Relaxed structures from a DFT study of Ru on Nb's site at the top of the slip by 1/2[1-11] on (110) in Nb (Im-3m)

They can include metastable forms and reference structures, such as a clean host or a free molecule. Learned potentials proposed many of the starting structures, and made any amorphous part.

A guest at one site (Nb107Ru), relaxed in r2SCAN with the slip held:
108
Lattice="7.6295 -5.3949 0 1.9074 10.7897 0 -1.4305 0 21.1812" pbc="T T T"
Nb 5.722 -4.048 1.072
Nb 4.773 -1.355 1.072
Nb 7.631 -1.356 1.09
Nb 1.914 -1.349 1.073
Nb 0.964 1.346 1.071
Nb 3.82 1.347 1.102
Nb 6.674 1.348 1.106
Nb 2.858 4.049 1.109
Nb 8.579 4.044 1.077
Nb 5.713 4.056 1.108
Nb 1.903 6.745 1.097
Nb 4.761 6.752 1.079
Nb 3.815 -2.699 3.406
Nb 6.695 -2.71 3.423
Nb 0.004 -0.002 3.405
Nb 2.872 0.006 3.423
Nb 5.735 -0.014 3.449
Nb 1.914 2.7 3.439
Nb 7.622 2.698 3.44
Nb 0.949 5.396 3.441
Nb 6.67 5.389 3.423
Nb 2.844 8.101 3.43
Nb 4.766 2.7 3.462
Nb 3.798 5.411 3.454
Nb 5.707 -4.044 5.712
Nb 1.932 -1.355 5.718
Nb 4.792 -1.368 5.757
Nb 7.644 -1.367 5.761
Nb 0.963 1.324 5.756
Nb 3.837 1.346 5.772
Nb 6.68 1.34 5.782
Nb 5.698 4.05 5.775
Nb 2.849 4.06 5.786
Nb 8.577 4.072 5.76
Nb 1.888 6.766 5.769
Nb 4.747 6.757 5.764
Ru 0.005 0.004 7.934
Nb 2.862 0.022 8.043
Nb 6.68 5.363 8.043
Nb 6.735 -2.891 8.082
Nb 3.818 -2.704 8.072
Nb 5.736 -0.106 8.122
Nb 1.929 2.713 8.113
Nb 4.764 2.697 8.126
Nb 7.608 2.686 8.114
Nb 0.95 5.399 8.136
Nb 3.793 5.503 8.126
Nb 2.805 8.288 8.086
Nb 5.253 -2.656 10.54
Nb 1.368 -0.001 10.475
Nb 8.186 5.38 10.467
Nb 4.288 8.059 10.541
Nb 4.237 0.023 10.57
Nb 7.122 0.05 10.621
Nb 3.327 2.686 10.615
Nb 6.204 2.723 10.613
Nb 0.456 2.757 10.6
Nb 2.403 5.338 10.623
Nb 5.298 5.392 10.566
Nb 1.449 8.011 10.601
Nb 3.327 -1.355 12.912
Nb 6.177 -1.335 12.929
Nb -0.483 1.347 12.884
Nb 2.366 1.333 12.92
Nb 5.23 1.357 12.95
Nb 1.424 4.041 12.936
Nb 4.306 4.044 12.948
Nb 7.171 4.061 12.907
Nb 0.48 6.745 12.934
Nb 3.359 6.731 12.927
Nb 6.214 6.752 12.904
Nb 2.391 9.439 12.884
Nb 5.247 -2.697 15.224
Nb 1.428 0.002 15.224
Nb 4.281 0.005 15.247
Nb 0.478 2.699 15.239
Nb 5.254 5.392 15.24
Nb 8.111 5.392 15.217
Nb 1.433 8.09 15.232
Nb 4.291 8.091 15.223
Nb 7.145 0.002 15.259
Nb 3.339 2.698 15.267
Nb 6.196 2.698 15.26
Nb 2.389 5.392 15.258
Nb 3.336 -1.346 17.576
Nb 6.198 -1.347 17.59
Nb -0.475 1.348 17.572
Nb 2.379 1.355 17.595
Nb 5.242 1.351 17.614
Nb 1.429 4.049 17.605
Nb 4.29 4.046 17.61
Nb 7.155 4.04 17.585
Nb 0.478 6.741 17.596
Nb 3.34 6.744 17.586
Nb 6.204 6.74 17.571
Nb 2.385 9.44 17.567
Nb 5.249 -2.705 19.912
Nb 1.435 -0.001 19.916
Nb 4.29 -0.001 19.939
Nb 7.145 0.002 19.94
Nb 0.477 2.697 19.931
Nb 6.195 2.699 19.941
Nb 2.379 5.399 19.943
Nb 5.247 5.395 19.926
Nb 8.112 5.391 19.908
Nb 1.431 8.095 19.92
Nb 4.296 8.092 19.908
Nb 3.335 2.702 19.95

A guest at one site (Nb107Ru), relaxed in r2SCAN with the slip held:
108
Lattice="7.6295 -5.3949 0 1.9074 10.7897 0 -1.4305 0 21.1812" pbc="T T T"
Nb 5.728 -4.053 1.096
Nb 4.769 -1.35 1.068
Nb 7.638 -1.353 1.096
Nb 1.901 -1.344 1.096
Nb 0.955 1.348 1.092
Nb 6.674 1.343 1.098
Nb 3.81 1.355 1.096
Nb 2.859 4.045 1.095
Nb 5.72 4.046 1.091
Nb 8.583 4.048 1.093
Nb 1.906 6.744 1.089
Nb 4.77 6.75 1.096
Nb 3.816 -2.693 3.439
Nb 6.671 -2.7 3.42
Nb 2.866 0 3.419
Nb 5.722 -0.005 3.439
Nb 4.77 2.696 3.436
Nb 7.635 2.702 3.435
Nb 0.953 5.392 3.437
Nb 3.809 5.39 3.435
Nb 6.673 5.397 3.435
Nb 2.862 8.097 3.435
Nb 0.017 0.03 3.466
Nb 1.889 2.668 3.468
Nb 5.763 -4.051 5.736
Nb 7.648 -1.403 5.74
Nb 1.89 -1.293 5.74
Nb 4.769 -1.349 5.743
Ru 0.955 1.347 5.724
Nb 6.672 1.339 5.742
Nb 3.773 1.353 5.735
Nb 2.863 4.05 5.743
Nb 8.581 4.042 5.742
Nb 1.908 6.745 5.746
Nb 4.771 6.754 5.742
Nb 5.721 4.046 5.751
Nb 0.018 0.022 8.025
Nb 1.892 2.678 8.029
Nb 3.806 -2.688 8.065
Nb 6.672 -2.701 8.079
Nb 2.867 0.002 8.081
Nb 5.731 -0.01 8.064
Nb 4.767 2.686 8.077
Nb 7.635 2.704 8.08
Nb 0.953 5.381 8.077
Nb 3.808 5.387 8.081
Nb 6.676 5.406 8.076
Nb 2.86 8.106 8.078
Nb 5.234 -2.698 10.585
Nb 1.433 -0.002 10.559
Nb 4.304 0 10.584
Nb 7.149 0.007 10.578
Nb 0.475 2.698 10.559
Nb 3.334 2.69 10.559
Nb 6.206 2.705 10.579
Nb 2.375 5.388 10.583
Nb 5.238 5.392 10.579
Nb 8.113 5.401 10.556
Nb 1.438 8.097 10.585
Nb 4.293 8.086 10.578
Nb 6.199 -1.35 12.926
Nb 3.335 -1.345 12.927
Nb -0.474 1.347 12.919
Nb 2.381 1.352 12.92
Nb 5.243 1.353 12.926
Nb 1.43 4.042 12.92
Nb 4.291 4.045 12.926
Nb 7.157 4.046 12.923
Nb 0.478 6.742 12.929
Nb 3.338 6.742 12.928
Nb 6.201 6.742 12.925
Nb 2.384 9.445 12.921
Nb 5.246 -2.699 15.243
Nb 1.43 0.001 15.242
Nb 4.289 -0.001 15.245
Nb 7.152 -0.001 15.246
Nb 0.477 2.698 15.244
Nb 3.339 2.7 15.244
Nb 6.199 2.696 15.247
Nb 2.386 5.395 15.247
Nb 5.247 5.395 15.244
Nb 8.106 5.395 15.244
Nb 1.43 8.091 15.246
Nb 4.293 8.093 15.248
Nb 6.2 -1.351 17.592
Nb 3.337 -1.347 17.593
Nb -0.477 1.349 17.594
Nb 5.245 1.348 17.596
Nb 2.381 1.352 17.592
Nb 1.432 4.048 17.593
Nb 4.291 4.046 17.594
Nb 7.153 4.043 17.593
Nb 0.478 6.743 17.594
Nb 3.338 6.744 17.597
Nb 6.201 6.741 17.592
Nb 2.383 9.443 17.592
Nb 5.246 -2.699 19.937
Nb 1.431 0.001 19.938
Nb 4.294 0 19.928
Nb 7.15 -0.002 19.937
Nb 0.479 2.702 19.931
Nb 3.337 2.697 19.937
Nb 6.199 2.698 19.939
Nb 2.383 5.395 19.938
Nb 5.246 5.397 19.936
Nb 8.104 5.39 19.929
Nb 1.431 8.095 19.936
Nb 4.292 8.091 19.927

A guest at one site (Nb107Ru), relaxed in r2SCAN with the slip held:
108
Lattice="7.6295 -5.3949 0 1.9074 10.7897 0 -1.4305 0 21.1812" pbc="T T T"
Nb 5.718 -4.046 1.08
Nb 1.912 -1.351 1.082
Nb 4.769 -1.354 1.096
Nb 7.63 -1.352 1.094
Nb 0.938 1.321 1.134
Nb 3.816 1.346 1.095
Nb 6.68 1.354 1.093
Nb 2.856 4.042 1.094
Nb 5.719 4.049 1.094
Nb 8.598 4.073 1.133
Nb 1.909 6.748 1.094
Nb 4.77 6.748 1.095
Nb 6.696 -2.755 3.42
Nb 3.815 -2.698 3.418
Ru -0.001 0.001 3.416
Nb 2.813 -0.002 3.418
Nb 5.715 -0.015 3.423
Nb 1.915 2.703 3.425
Nb 4.769 2.697 3.427
Nb 7.622 2.693 3.423
Nb 0.953 5.394 3.425
Nb 3.822 5.41 3.423
Nb 6.725 5.396 3.417
Nb 2.842 8.15 3.42
Nb 5.719 -4.042 5.732
Nb 1.912 -1.353 5.733
Nb 4.773 -1.356 5.72
Nb 7.632 -1.354 5.728
Nb 0.942 1.321 5.688
Nb 3.817 1.343 5.729
Nb 6.68 1.355 5.731
Nb 2.855 4.041 5.732
Nb 5.72 4.052 5.728
Nb 8.597 4.073 5.687
Nb 1.904 6.749 5.727
Nb 4.765 6.749 5.719
Nb 3.813 -2.699 8.083
Nb 6.691 -2.7 8.069
Nb 0.002 -0.001 8.066
Nb 2.855 -0.003 8.065
Nb 5.722 -0.006 8.071
Nb 1.911 2.693 8.074
Nb 4.77 2.699 8.077
Nb 7.627 2.704 8.072
Nb 0.953 5.395 8.079
Nb 3.814 5.4 8.07
Nb 6.684 5.399 8.063
Nb 2.844 8.093 8.069
Nb 5.248 -2.695 10.577
Nb 1.429 0 10.577
Nb 4.29 0.003 10.576
Nb 7.151 0 10.581
Nb 0.477 2.7 10.577
Nb 3.338 2.698 10.581
Nb 6.2 2.694 10.581
Nb 2.385 5.395 10.581
Nb 5.247 5.392 10.575
Nb 8.106 5.395 10.576
Nb 1.429 8.091 10.577
Nb 4.292 8.091 10.576
Nb 3.338 -1.35 12.928
Nb 6.199 -1.349 12.929
Nb -0.479 1.349 12.928
Nb 2.385 1.348 12.928
Nb 5.245 1.348 12.931
Nb 1.432 4.046 12.931
Nb 4.291 4.047 12.93
Nb 7.152 4.047 12.93
Nb 0.477 6.742 12.93
Nb 3.34 6.745 12.929
Nb 6.198 6.744 12.927
Nb 2.384 9.442 12.925
Nb 5.246 -2.7 15.249
Nb 1.429 0.002 15.248
Nb 0.477 2.699 15.25
Nb 5.248 5.394 15.249
Nb 8.107 5.395 15.249
Nb 1.429 8.095 15.249
Nb 4.291 8.093 15.249
Nb 4.29 -0.002 15.253
Nb 7.152 0 15.251
Nb 3.338 2.697 15.251
Nb 6.199 2.696 15.251
Nb 2.385 5.396 15.253
Nb 6.199 -1.35 17.602
Nb 3.339 -1.348 17.594
Nb 2.384 1.347 17.602
Nb 5.247 1.349 17.604
Nb -0.475 1.352 17.597
Nb 1.431 4.046 17.604
Nb 4.292 4.047 17.602
Nb 7.15 4.043 17.598
Nb 0.478 6.745 17.601
Nb 3.336 6.743 17.593
Nb 6.199 6.743 17.602
Nb 2.383 9.442 17.603
Nb 5.256 -2.704 19.944
Nb 1.423 0.007 19.943
Nb 4.289 -0.005 19.945
Nb 7.152 0.001 19.938
Nb 0.476 2.693 19.943
Nb 3.337 2.697 19.936
Nb 6.198 2.701 19.942
Nb 2.386 5.4 19.944
Nb 5.253 5.388 19.943
Nb 8.107 5.394 19.942
Nb 1.421 8.099 19.943
Nb 4.293 8.092 19.918

A guest at one site (Nb107Ru), relaxed in r2SCAN with the slip held:
108
Lattice="7.6295 -5.3949 0 1.9074 10.7897 0 -1.4305 0 21.1812" pbc="T T T"
Nb 5.779 -4.046 1.078
Nb 7.647 -1.403 1.079
Nb 1.89 -1.294 1.079
Nb 4.769 -1.349 1.081
Ru 0.955 1.348 1.081
Nb 3.758 1.348 1.079
Nb 6.664 1.335 1.08
Nb 5.721 4.046 1.08
Nb 8.578 4.038 1.079
Nb 2.866 4.054 1.082
Nb 1.907 6.744 1.079
Nb 4.779 6.757 1.08
Nb 3.816 -2.695 3.404
Nb 6.672 -2.696 3.418
Nb 0.016 0.025 3.366
Nb 2.865 -0.002 3.419
Nb 5.72 -0.003 3.405
Nb 1.892 2.673 3.368
Nb 4.768 2.695 3.41
Nb 7.634 2.703 3.411
Nb 0.951 5.392 3.409
Nb 3.81 5.39 3.411
Nb 6.677 5.396 3.408
Nb 2.862 8.097 3.41
Nb 5.73 -4.051 5.723
Nb 7.638 -1.353 5.724
Nb 1.899 -1.345 5.724
Nb 4.767 -1.349 5.743
Nb 0.953 1.349 5.72
Nb 6.675 1.345 5.723
Nb 3.806 1.354 5.723
Nb 2.861 4.044 5.725
Nb 5.723 4.046 5.729
Nb 8.585 4.048 5.725
Nb 1.907 6.744 5.729
Nb 4.77 6.747 5.722
Nb 3.814 -2.697 8.081
Nb 6.681 -2.7 8.073
Nb -0.002 -0.003 8.078
Nb 2.858 0.003 8.073
Nb 5.722 -0.003 8.082
Nb 1.909 2.703 8.079
Nb 4.769 2.697 8.075
Nb 7.629 2.698 8.074
Nb 0.951 5.397 8.076
Nb 3.814 5.394 8.075
Nb 6.677 5.394 8.074
Nb 2.862 8.092 8.075
Nb 5.247 -2.697 10.582
Nb 1.43 -0.001 10.582
Nb 4.289 0 10.583
Nb 7.152 0.001 10.584
Nb 0.476 2.698 10.585
Nb 3.339 2.698 10.584
Nb 6.199 2.698 10.583
Nb 2.387 5.395 10.584
Nb 5.246 5.396 10.582
Nb 8.105 5.393 10.585
Nb 1.43 8.09 10.583
Nb 4.293 8.093 10.583
Nb 3.337 -1.348 12.932
Nb 6.199 -1.349 12.933
Nb -0.476 1.349 12.935
Nb 5.244 1.349 12.936
Nb 2.381 1.351 12.933
Nb 1.431 4.047 12.934
Nb 4.292 4.047 12.933
Nb 7.153 4.045 12.934
Nb 0.477 6.742 12.933
Nb 3.339 6.744 12.935
Nb 6.202 6.743 12.933
Nb 2.383 9.441 12.934
Nb 4.291 8.091 15.249
Nb 5.246 -2.698 15.259
Nb 1.429 -0.001 15.259
Nb 4.292 0.001 15.25
Nb 7.151 0 15.258
Nb 0.479 2.7 15.256
Nb 3.337 2.697 15.258
Nb 6.2 2.7 15.259
Nb 2.384 5.394 15.26
Nb 5.246 5.397 15.258
Nb 8.105 5.392 15.255
Nb 1.431 8.092 15.258
Nb 6.208 -1.352 17.609
Nb 3.339 -1.348 17.584
Nb -0.476 1.347 17.61
Nb 5.241 1.346 17.609
Nb 2.377 1.354 17.61
Nb 1.43 4.043 17.608
Nb 4.29 4.046 17.602
Nb 7.152 4.049 17.607
Nb 0.476 6.743 17.602
Nb 3.341 6.748 17.607
Nb 6.208 6.738 17.607
Nb 2.377 9.444 17.608
Nb 5.24 -2.694 19.927
Nb 1.436 -0.005 19.93
Nb 4.289 -0.003 19.945
Nb 7.15 -0.004 19.941
Nb 3.337 2.695 19.941
Nb 6.203 2.703 19.938
Nb 2.38 5.391 19.939
Nb 5.248 5.399 19.939
Nb 1.432 8.095 19.939
Nb 4.293 8.095 19.945
Nb 0.459 2.67 19.983
Nb 8.124 5.422 19.981

A guest at one site (Nb107Ru), relaxed in r2SCAN with the slip held:
108
Lattice="7.6295 -5.3949 0 1.9074 10.7897 0 -1.4305 0 21.1812" pbc="T T T"
Nb 1.926 -1.323 1.025
Nb 3.798 1.321 1.026
Nb 5.725 -4.043 1.062
Nb 4.775 -1.352 1.078
Nb 7.628 -1.351 1.063
Nb 6.674 1.346 1.066
Nb 0.949 1.353 1.077
Nb 2.858 4.042 1.066
Nb 5.717 4.041 1.067
Nb 8.584 4.049 1.065
Nb 1.91 6.749 1.067
Nb 4.771 6.747 1.066
Nb 3.806 -2.694 3.406
Nb 6.676 -2.697 3.431
Nb 0.008 -0.006 3.405
Nb 2.861 -0.001 3.405
Nb 5.715 0.007 3.406
Nb 1.915 2.693 3.407
Nb 4.767 2.695 3.406
Nb 7.63 2.698 3.412
Nb 0.951 5.392 3.408
Nb 3.814 5.394 3.411
Nb 6.678 5.397 3.406
Nb 2.862 8.096 3.404
Nb 5.721 -4.048 5.737
Nb 1.906 -1.352 5.732
Nb 4.767 -1.349 5.729
Nb 7.63 -1.347 5.738
Nb 0.956 1.348 5.729
Nb 6.674 1.348 5.73
Nb 3.816 1.35 5.733
Nb 2.861 4.045 5.73
Nb 5.721 4.045 5.727
Nb 8.585 4.048 5.729
Nb 1.908 6.745 5.728
Nb 4.769 6.745 5.729
Nb 3.814 -2.697 8.083
Nb 6.676 -2.698 8.082
Nb 0.002 0.001 8.082
Nb 2.861 0.001 8.082
Nb 5.721 0.001 8.083
Nb 1.909 2.697 8.083
Nb 4.77 2.697 8.082
Nb 7.629 2.698 8.082
Nb 0.953 5.393 8.081
Nb 3.815 5.394 8.083
Nb 6.675 5.396 8.08
Nb 2.859 8.092 8.082
Nb 5.245 -2.697 10.589
Nb 1.431 -0.001 10.588
Nb 4.29 -0.001 10.589
Nb 7.153 -0.001 10.591
Nb 0.478 2.697 10.588
Nb 3.34 2.697 10.589
Nb 6.199 2.697 10.589
Nb 2.384 5.396 10.588
Nb 5.246 5.396 10.59
Nb 8.108 5.394 10.588
Nb 1.429 8.092 10.589
Nb 4.29 8.092 10.588
Nb 3.336 -1.348 12.942
Nb 6.2 -1.347 12.933
Nb -0.475 1.349 12.942
Nb 5.244 1.347 12.941
Nb 2.385 1.352 12.938
Nb 1.43 4.045 12.942
Nb 4.291 4.044 12.943
Nb 7.154 4.047 12.941
Nb 0.478 6.744 12.944
Nb 3.338 6.745 12.941
Nb 6.199 6.742 12.933
Nb 2.383 9.44 12.938
Nb 5.245 -2.698 15.24
Nb 1.43 0.001 15.265
Nb 4.284 0.006 15.266
Nb 7.15 -0.002 15.265
Nb 0.485 2.694 15.265
Nb 3.337 2.694 15.267
Nb 6.198 2.697 15.259
Nb 2.384 5.395 15.26
Nb 5.248 5.397 15.263
Nb 8.114 5.388 15.265
Nb 1.432 8.095 15.265
Nb 4.284 8.096 15.264
Nb 3.343 -1.353 17.594
Nb 6.196 -1.352 17.609
Nb 2.366 1.323 17.645
Nb 5.244 1.346 17.606
Nb -0.483 1.352 17.593
Nb 1.428 4.042 17.605
Nb 4.289 4.041 17.604
Nb 7.155 4.049 17.605
Nb 0.482 6.748 17.604
Nb 3.341 6.747 17.605
Nb 6.201 6.746 17.608
Nb 2.401 9.468 17.645
Nb 5.245 -2.697 19.926
Ru 1.431 0 19.926
Nb 4.236 -0.001 19.926
Nb 7.142 -0.014 19.926
Nb 0.494 2.644 19.927
Nb 3.344 2.705 19.927
Nb 6.199 2.697 19.926
Nb 2.384 5.395 19.926
Nb 5.256 5.409 19.926
Nb 8.162 5.396 19.926
Nb 1.425 8.085 19.925
Nb 4.274 8.146 19.925
